Computed values

Within HSE06-D3(BJ)//r2SCAN+rVV10, the reaction Hf* + F* + H(Me2amd)(g) → Hf(Me2amd)* + HF(g) (Me2amd = N,N'-dimethylacetamidinate) at a top Hf atom (originally bonded to 6 F) on HfF4(-111) (1.78 nm² cell) (remark: not checked against measurements) is found to have a reaction energy for uptake of the ligand of -0.64 eV. The reaction In(dmae)* + F* + Hdmae(g) → In(dmae)2* + HF(g) (dmae = 2-dimethylaminoethoxide) at a top In atom (originally bonded to 3 O and 3 F) on fluorine-terminated bixbyite-type In₂O₃(111) with a F surface density of 3.4 nm⁻² (1.78 nm² cell) was studied in r2SCAN+rVV10 (remark: not checked against measurements; a state may be metastable; crowded by its periodic images), where its reaction energy for uptake of the ligand equals -0.20 eV. Within ωB97M-V//r2SCAN+rVV10, the reaction Sn* + F* + Zn(C2H5)2(g) → Sn(C2H5)* + ZnF(C2H5)(g) at a top Sn atom (originally bonded to 6 F) on (001) surface of SnF₄ (1.65 nm² cell) (remark: not checked against measurements) is found to have a reaction energy for uptake of the ligand of -1.36 eV. The reaction Mn* + Cl* + NH3(g) → Mn(NH2)* + HCl(g) at a top Mn atom (originally bonded to 5 Cl) on (101̄4) surface of MnCl₂ (1.58 nm² cell) was studied in RPBE//r2SCAN+rVV10 (remark: not checked against measurements), where its reaction energy for uptake of the ligand equals 0.89 eV. The reaction Co* + F* + Hhfac(g) → Co(hfac)* + HF(g) at a top Co atom (originally bonded to 5 F) on (110) surface of CoF₂ (1.25 nm² cell) was studied in rev-vdW-DF2//r2SCAN+rVV10 (remark: not checked against measurements; its electronic state is in doubt), where its reaction energy for uptake of the ligand equals -0.66 eV. The reaction HfCl2* + F* + HCl(g) → HfCl3* + HF(g) at a top Hf atom (originally bonded to 6 F) on (1̄11) surface of HfF₄ (1.78 nm² cell) was studied in r2SCAN+rVV10 (remark: not checked against measurements; a state may be metastable), where its reaction energy for uptake of the ligand equals 0.53 eV. The reaction Sc(SCH3)2* + F* + CH3SH(g) → Sc(SCH3)3* + HF(g) at a top Sc atom (originally bonded to 5 F) on 5-coordinated surface site of ScF₃ (100) (1.62 nm² cell) was studied in HSE06-D3(BJ)//r2SCAN+rVV10 (remark: not checked against measurements; a state may be metastable; includes a rearrangement of the surface), where its reaction energy for uptake of the ligand equals 0.87 eV. Within RPBE//r2SCAN+rVV10, the reaction Hf(OCH3)* + F* + Si(CH3)3(OCH3)(g) → Hf(OCH3)2* + SiF(CH3)3(g) at a top Hf atom (originally bonded to 6 F; already out on the surface, 6.3 Å from its lattice site) on fluorinated (1̄11) facet of m-HfO₂ carrying 18.3 F per square nanometre (in a rebuilt form of the surface, 1.31 nm² cell) (remark: not checked against measurements; includes a rearrangement of the surface; the surface has many rebuilt forms, and lower ones may exist; the surface is metastable, as it has a lower form) is found to have a reaction energy for uptake of the ligand of 0.09 eV.